* monoclinic RuMnLi3O6 (C2): r2SCAN+U electron effective mass for density of states calculations 9.7 m_0, effective density of states in the conduction band at room temperature 7.6e+20 cm⁻³, energy separation to the next conduction band of the same spin 0.02 eV, energy of the opposite-spin conduction band minimum above the CBM 1.64 eV, hole mass 4.4 m_0, mdh* 4.2 m_0